{"formula": "amorphous In-Ga-Zn oxide (In:Ga:Zn = 1:3:6)", "case": "O atom (neighbours Ga at 1.84 Å (which has 3 O), Ga at 1.84 Å (4 O), Zn at 1.97 Å (4 O); 3.09 Å from the defect) at an O vacancy (charge +1; the missing O was bonded to 2 Ga and 2 Zn; nearest metals Ga at 1.8 Å, Zn at 1.9 Å, Ga at 2.4 Å, Zn at 2.4 Å and Ga at 3.5 Å)", "xc": "r²SCAN", "remark": "not checked against measurements; a learned potential made the glass; this form is never the stable one in HSE06", "contact hyperfine parameter for O-17 [MHz]": -35.3, "smallest-magnitude principal component of the oxygen-17 hyperfine interaction [MHz]": -21.1, "intermediate-magnitude principal value of the ¹⁷O hyperfine tensor [MHz]": -21.3, "largest-magnitude principal component of the oxygen-17 hyperfine interaction [MHz]": -63.5}
{"formula": "a-InGaZnO (In:Ga:Zn = 1:3:2)", "case": "O atom (neighbours Ga at 1.88 Å (which has 3 O), Ga at 1.88 Å (4 O), Zn at 1.96 Å (4 O); 2.75 Å from the defect) at an O vacancy (charge +1; the missing O was bonded to 3 In and 1 Ga; nearest metals Ga at 1.8 Å, In at 2.4 Å, In at 2.5 Å, In at 2.6 Å and Zn at 3.0 Å)", "xc": "HSE06 on r2SCAN geometries", "remark": "not checked against measurements; a learned potential made the glass; this form is never the stable one in HSE06", "contact hyperfine parameter for O-17 [MHz]": -72.6, "smallest-magnitude principal component of the oxygen-17 hyperfine interaction [MHz]": -63.1, "intermediate-magnitude principal value of the ¹⁷O hyperfine tensor [MHz]": -63.7, "largest-magnitude principal component of the oxygen-17 hyperfine interaction [MHz]": -90.9}
{"formula": "am-InGaZnO4", "case": "O atom (neighbours Zn at 1.96 Å (which has 4 O), In at 2.18 Å (4 O), In at 2.19 Å (3 O), In at 2.22 Å (5 O); 3.36 Å from the defect) at an O vacancy holding one H (charge 0; as H on metal; the missing O was bonded to 2 In and 1 Zn; nearest metals In at 1.9 Å, In at 2.2 Å, Zn at 2.4 Å, Ga at 3.4 Å and Ga at 3.6 Å)", "xc": "LAK on r2SCAN geometries", "remark": "not checked against measurements; a learned potential made the glass; it may ionize in a larger cell; this form is never the stable one in HSE06", "contact hyperfine parameter for O-17 [MHz]": -99.0, "smallest-magnitude principal component of the oxygen-17 hyperfine interaction [MHz]": -87.0, "intermediate-magnitude principal value of the ¹⁷O hyperfine tensor [MHz]": -88.0, "largest-magnitude principal component of the oxygen-17 hyperfine interaction [MHz]": -121}
{"formula": "a-InGaZnO (In:Ga:Zn = 2:3:1)", "case": "O atom (neighbours Zn at 1.93 Å (which has 4 O), In at 2.09 Å (5 O), In at 2.23 Å (6 O); H at 2.02 Å; 2.02 Å from the defect) with the most spin in its sphere at interstitial H (charge 0; as H on metal; nearest metals Zn at 1.8 Å, Ga at 2.2 Å, In at 2.5 Å, Ga at 3.2 Å and Ga at 3.4 Å)", "xc": "r²SCAN", "remark": "a learned potential made the glass; the structure isn't a minimum in HSE06; this form is never the stable one in HSE06", "contact hyperfine parameter for O-17 [MHz]": -82.0, "smallest-magnitude principal component of the oxygen-17 hyperfine interaction [MHz]": -28.0, "intermediate-magnitude principal value of the ¹⁷O hyperfine tensor [MHz]": -31.0, "largest-magnitude principal component of the oxygen-17 hyperfine interaction [MHz]": -188}
{"formula": "a-InGaZnO (In:Ga:Zn = 3:2:1)", "case": "O atom (neighbours Ga at 1.88 Å (which has 4 O), In at 2.30 Å (6 O), In at 2.36 Å (6 O), In at 2.54 Å (6 O); H at 2.13 Å; 2.13 Å from the defect) at interstitial H (charge 0; as H on metal; nearest metals Ga at 1.9 Å, In at 2.4 Å, In at 2.5 Å, In at 2.6 Å and Ga at 2.9 Å)", "xc": "r²SCAN", "remark": "a learned potential made the glass; this form is never the stable one in HSE06", "contact hyperfine parameter for O-17 [MHz]": -37.0, "smallest-magnitude principal component of the oxygen-17 hyperfine interaction [MHz]": -6.0, "intermediate-magnitude principal value of the ¹⁷O hyperfine tensor [MHz]": -7.0, "largest-magnitude principal component of the oxygen-17 hyperfine interaction [MHz]": -99.0}
{"formula": "amorphous Ga-Zn oxide (Ga:Zn = 5:1)", "case": "O atom (neighbours Ga at 1.86 Å (which has 5 O), Ga at 1.89 Å (3 O), Zn at 1.90 Å (4 O); 3.34 Å from the defect) at an O vacancy holding one H (charge 0; as H on metal; the missing O was bonded to 3 Ga; nearest metals Ga at 1.7 Å, Ga at 2.2 Å, Ga at 2.4 Å, Ga at 3.1 Å and Zn at 3.5 Å)", "xc": "LAK on r2SCAN geometries", "remark": "not checked against measurements; a learned potential made the glass; this form is never the stable one in HSE06", "contact hyperfine parameter for O-17 [MHz]": -75.0, "smallest-magnitude principal component of the oxygen-17 hyperfine interaction [MHz]": -61.0, "intermediate-magnitude principal value of the ¹⁷O hyperfine tensor [MHz]": -61.0, "largest-magnitude principal component of the oxygen-17 hyperfine interaction [MHz]": -104}
{"formula": "amorphous indium-gallium oxide (1:5 In:Ga)", "case": "O atom (neighbours Ga at 1.86 Å (which has 4 O), Ga at 1.87 Å (3 O), Ga at 1.99 Å (4 O); 3.68 Å from the defect) at an O vacancy holding one H (charge 0; as H on metal; the missing O was bonded to 1 In and 2 Ga; nearest metals In at 1.9 Å, Ga at 2.0 Å, Ga at 2.3 Å, Ga at 3.2 Å and Ga at 3.6 Å)", "xc": "r²SCAN", "remark": "not checked against measurements; a learned potential made the glass; this form is never the stable one in HSE06", "contact hyperfine parameter for O-17 [MHz]": -78.0, "smallest-magnitude principal component of the oxygen-17 hyperfine interaction [MHz]": -61.0, "intermediate-magnitude principal value of the ¹⁷O hyperfine tensor [MHz]": -62.0, "largest-magnitude principal component of the oxygen-17 hyperfine interaction [MHz]": -111}
{"formula": "am-Ga2O3", "case": "O atom (neighbours Ga at 1.84 Å (which has 4 O), Ga at 1.92 Å (5 O), Ga at 1.93 Å (3 O); 2.7 Å from the defect) at an O vacancy (charge +1; the missing O was bonded to 3 Ga; nearest metals Ga at 1.9 Å, Ga at 2.3 Å, Ga at 2.5 Å, Ga at 2.7 Å and Ga at 2.9 Å)", "xc": "LAK on r2SCAN geometries", "remark": "not checked against measurements; a learned potential made the glass; the structure isn't a minimum in HSE06; this form is never the stable one in HSE06", "contact hyperfine parameter for O-17 [MHz]": -125, "smallest-magnitude principal component of the oxygen-17 hyperfine interaction [MHz]": -115, "intermediate-magnitude principal value of the ¹⁷O hyperfine tensor [MHz]": -115, "largest-magnitude principal component of the oxygen-17 hyperfine interaction [MHz]": -145}